Crystal	Space group	System	Functional	Median optical transition energy [eV]
beryllium oxide	P42/mnm, tetragonal	-	GW (G₀W₀@r²SCAN)	17.48
BiCaO2I	I4mm, tetragonal	using the PbBiO2I cell parameters	rMGGAC	7.026